DFT results

1. Ta₃Ti₃Si₄ (C2, No. 5): r2SCAN meta-GGA a-axis length 9.414 Å, cell length b 9.458 Å, lattice parameter c 3.439 Å
2. Rh3Ni7 (C2/m), (100) surface, 12.7 Å film: DFT (PBEsol) ⟨d_NN⟩ 2.468 Å, film thickness measured between the outermost atomic centers 11.28 Å, min. internuclear distance 2.402 Å
3. ordered Ga₀.₂₅Al₀.₇₅As₀.₇₅Sb₀.₂₅ (P3m1, No. 156), neutral aluminum-on-antimony antisite defect, 32 atoms per supercell, pure elements as reference: r²SCAN+D4 (remark: doubtful) defect formation enthalpy ΔH_f 2.10 eV
4. Sn5O6 (P21/c), N substituting for O (site 3 of 3), 8.33% N: r²SCAN+rVV10 a-axis length 13.09 Å, cell length b 4.795 Å, lattice parameter c 5.884 Å, mean distance between the dopant and its 3 nearest neighbours 2.050 Å, per-atom volume change ΔV/V_0 -2.546 %
5. Ga₂ZnSe₄ (Fd3̄m, No. 227): MACE-MPA-0+D3(BJ) (machine-learned potential) longitudinal acoustic velocity (polycrystalline average) 4.437 km s⁻¹, S-wave velocity of the polycrystalline material 2.152 km s⁻¹, Debye temperature from elastic wave velocities 258.6 K
6. Cu₆AgIr (P4/mmm, No. 123): r2SCAN meta-GGA a-axis length 3.701 Å, lattice parameter c 7.348 Å
7. ZnAgNiLa₂ (P2₁/m, No. 11), lithium on the silver site, 25% Li doping: DFT (PBEsol) mean density of states in a window of roughly ±0.4 eV centred on E_F 0.798 states/eV per atom
8. Ga2SiSe (I-42d), (110) surface, 10.0 Å film: optPBE-vdW E_vac − E_CBM 4.32 eV
9. B1 InP, silicon on the indium site, 1 of 16 replaced: MACE-MPA-0 (machine-learned potential) substitution energy 0.00 eV
10. PtMn (P4/mmm), Al substituting for Pt, 1 in 16: HSE06 hybrid DFT (remark: doubtful: the run may have ended in a false, metastable or unconverged electronic or spin state) mean density of states in a window of roughly ±0.4 eV centred on E_F 0.246 states/eV per atom, highest spin magnetic moment among all atomic sites 4.404 μB
11. Al₅CuPtCo(1 1 0) surface (P4mm, No. 99), 6.0 Å thin film: PBEsol+DMFT calculated band gap E_g 0.00 eV
12. UB₁₂(0 0 1) surface (Fm3̄m, No. 225), 3.7 Å thin film: r2SCAN meta-GGA vacuum work function 5.04 eV [measured: UB12 (Fm-3m): work function 2.96 eV (298 K)]
13. YAsTe (P4/nmm), neutral Te vacancy, 48-atom cell, from the pure elements: DFT-LDA (remark: doubtful: it includes the strain energy of another functional's geometry) defect formation enthalpy ΔH_f 1.97 eV
14. AgCl(1 0 0) surface (P4₂/mnm, No. 136), 7.1 Å thin film: DFT (PBEsol) E_vac − E_CBM 4.51 eV [measured: AgCl (Fm-3m): electron affinity 3 eV]
15. Au₂RuY₃(1 1 0) surface (P4/mmm, No. 123), 9.8 Å thin film: DFT (PBEsol) vacuum work function 3.46 eV
16. PdNi₇Zr₄Sb₄ (Cmc2₁, No. 36), dopants on mutually distant sites: HSE06 hybrid DFT mean density of states in a window of roughly ±0.4 eV centred on E_F 0.433 states/eV per atom
17. NiMg₅O₆ (C2/m, No. 12), neutral hydrogen interstitial, supercell size: 36 atoms: TM net spin magnetization integrated over the cell 5 μB, highest spin magnetic moment among all atomic sites 1.598 μB
18. IrRu₅ (P6̄2m, No. 189): PET-OMat-S (machine-learned potential) mean atomic volume 13.9 Å³/atom
19. GaCu₂RuSc₄(101̄0) surface (R3̄m, No. 166), 6.6 Å thin film: DFT (PBEsol) vacuum work function 3.51 eV
20. ZrPt2S2Te4 (P3m1), P substituting for S (site 2 of 2), 1 in 8: rev-vdW-DF2 substitution energy 0.09 eV
21. ZnRu₄Ti₃(112̄0) surface (R3̄m, No. 166), 4.3 Å thin film: DFT (PBEsol) mean density of states in a window of roughly ±0.2 eV centred on E_F 1.143 states/eV per atom
22. ScIrO4 (P21/c), (001) surface, 10.6 Å film: HSE06 hybrid DFT (remark: doubtful) E_vac − E_CBM 5.94 eV
23. UFe2B6 (Immm), neutral B interstitial, 27-atom cell: DFT-LDA mean density of states in a window of roughly ±0.4 eV centred on E_F 0.791 states/eV per atom, electron spin polarization in an energy window around E_F 13.08 %, net spin magnetization integrated over the cell 2.01 μB, highest spin magnetic moment among all atomic sites 0.841 μB
24. PbFe₂Sr₂BaO₉ (P3̄m1, No. 164): HSE06 hybrid DFT highest spin magnetic moment among all atomic sites 3.723 μB
25. Ag2PdF4 (P21/c), (010) surface, 8.7 Å film: r2SCAN meta-GGA valence band maximum below the vacuum level 6.15 eV
26. BiYO₂I₂ (P4mm, No. 99), isolated sheet, 2-layer-thick film: HSE06+D3 calculated smallest direct gap 2.907 eV
27. Sr2LuNbO6 (P21/c): MACE-MPA-0 (machine-learned potential) mean atomic volume 14.1 Å³/atom
28. Al₂GaAs₃ (Pmn2₁, No. 31): DFT-LDA hole effective mass m_h* harmonically averaged over directions 0.193 m₀
29. Cs2UO2Cl4 (C2/m), neutral Cs vacancy, 36-atom cell: DFT (PBEsol) mean radial displacement of the defect's first coordination shell (positive outward) 0.085 Å, displacement d_max of the most displaced host atom 0.400 Å
30. Zn₂Pd₃Ti (P4/mmm, No. 123): AM05 mean density of states in a window of roughly ±0.2 eV centred on E_F 0.581 states/eV per atom, electron spin polarization in an energy window around E_F -2.28 %, highest spin magnetic moment among all atomic sites 0.188 μB
31. Ir₂Ta (Cmmm, No. 65): SCAN+rVV10 mean density of states in a window of roughly ±0.2 eV centred on E_F 0.415 states/eV per atom
32. W₆Ta₅Ti (C2/m, No. 12): rSCAN mean density of states in a window of roughly ±0.4 eV centred on E_F 0.870 states/eV per atom